DFT results

Crystal; System; Theory; Result
first transition state in the aqueous cleavage of the Si-Si bond of SiH(OH)-SiH2 in the ring SiH(OH)(SiH2)3 (a cluster model of amorphous silicon) by HF2⁻; "3 further explicit waters, etchant at 1 mol/L, associative path; at this point: Si-F forms"; B3LYP-D4/C-PCM; "interatomic distance r(Si-Si) for the bond to the departing group 2.360 Å; magnitude of the unstable-mode frequency 36 cm-1; r(Si–F, forming) 2.019 Å; angle between the forming bond and the leaving-group bond 81 °"
first intermediate in the aqueous cleavage of the Si-Si bond of SiH-Si at a corner of a ten-atom cage cut from silicon and capped with H, as on a (111) face (a cluster model of silicon) by F⁻; "3 further explicit waters, etchant at 1 mol/L, associative path; at this point: adduct"; B3LYP-D4/C-PCM; "interatomic distance r(Si-Si) for the bond to the departing group 2.436 Å; Si-F bond length (entering group) 2.111 Å; angle between the newly formed bond and the leaving-group bond 174 °"
first transition state in the aqueous cleavage of the Si-Si bond of SiH-Si at a corner of a ten-atom cage cut from silicon and capped with H, as on a (111) face (a cluster model of silicon) by water; "3 further explicit waters, in pure water, associative path; at this point: Si-O forms and 2 H transfers"; B3LYP-D4/C-PCM; "interatomic distance r(Si-Si) for the bond to the departing group 2.348 Å; magnitude of the unstable-mode frequency 394 cm-1; r(Si–O, forming) 1.886 Å; angle between the forming bond and the leaving-group bond 92 °"
aqueous Si(OH)-Si across the dimer of a nine-atom cage cut from Si(100) and capped with H; before the bond indicated by the dash is attacked; B3LYP-D4/C-PCM; interatomic distance r(Si-Si) for the bond to the departing group 2.385 Å
third transition state in the aqueous cleavage of the Si-Si bond of Si(SiH3)F2-SiH3 (a cluster model of silicon) by F⁻; "3 further explicit waters, etchant at 1 mol/L, associative path; at this point: Si-O forms and H transfer"; B3LYP-D4/C-PCM; "interatomic distance r(Si-Si) for the bond to the departing group 4.568 Å; magnitude of the unstable-mode frequency 119 cm-1; r(Si–O, forming) 2.236 Å; angle between the forming bond and the leaving-group bond 42 °"
intermediate in the aqueous cleavage of the Si-Si bond of Si(SiH3)(OH)2-SiH3 (a cluster model of silicon) by two HF; "3 further explicit waters, etchant at 1 mol/L, its parts already together, associative path; at this point: adduct"; B3LYP-D4/C-PCM; "interatomic distance r(Si-Si) for the bond to the departing group 2.356 Å; Si-F bond length (entering group) 1.809 Å; angle between the newly formed bond and the leaving-group bond 86 °"
first transition state in the aqueous cleavage of the Si-Si bond of Si(OH)3-SiH3 (a cluster model of silicon) by OH⁻; "3 further explicit waters, etchant at 1 mol/L, associative path; at this point: Si-O forms and H transfer"; B3LYP-D4/C-PCM; "interatomic distance r(Si-Si) for the bond to the departing group 2.330 Å; magnitude of the unstable-mode frequency 131 cm-1; r(Si–O, forming) 2.446 Å; angle between the forming bond and the leaving-group bond 76 °"
third transition state in the aqueous cleavage of the Si-Si bond of SiH2(OH)-SiH2OH (a cluster model of silicon) by HF; "3 further explicit waters, etchant at 1 mol/L, associative path; at this point: 4 H transfers"; B3LYP-D4/C-PCM; "interatomic distance r(Si-Si) for the bond to the departing group 4.042 Å; magnitude of the unstable-mode frequency 972 cm-1"
first transition state in the aqueous cleavage of the Si-Si bond of SiH2(OH)-SiH2CH3 (a cluster model of carbon-doped silicon) by OH⁻; "3 further explicit waters, etchant at 1 mol/L, associative path; at this point: Si-O forms"; B3LYP-D4/C-PCM; "interatomic distance r(Si-Si) for the bond to the departing group 2.343 Å; magnitude of the unstable-mode frequency 62 cm-1; r(Si–O, forming) 2.586 Å; angle between the forming bond and the leaving-group bond 76 °"
gaseous Si(SiCl3); name: (trichlorosilyl)silicon; ωB97X-D3(BJ); Si–Si distance 2.280 Å
the first transition state in the aqueous oxidation of the Si-Si bond of Si(OSiH3)(SiH3)(OH)-SiH3 (a cluster model of silicon with oxygen) by peracetic acid; "3 further explicit waters, etchant at 1 mol/L, multistep oxidation; at this point: Si-O forms and 3 H transfers"; B3LYP-D4/C-PCM; "interatomic distance r(Si-Si) for the bond to the departing group 2.370 Å; magnitude of the unstable-mode frequency 513 cm-1; r(Si–O, forming) 1.928 Å; angle between the forming bond and the leaving-group bond 82 °"
reactant-complex minimum on the gas-phase potential energy surface for the oxidative addition Pt(CH₃)₂(CO) + Si₂H₆ → Pt(SiH₃)₂(CH₃)₂(CO); total electron spin 0; ωB97X-D3(BJ); "length of the Si-Si bond cleaved in the reaction 2.33 Å; breaking Si–Si bond order from Mayer analysis 0.94; Pt–Si distance for the shorter bond formed in the reaction 2.44 Å; Mayer bond order of the shorter Pt-Si bond formed in the reaction 0.51; Pt–Si distance for the longer bond formed in the reaction 3.21 Å; Mayer BO of the longer Pt-Si bond created by the reaction 0.08"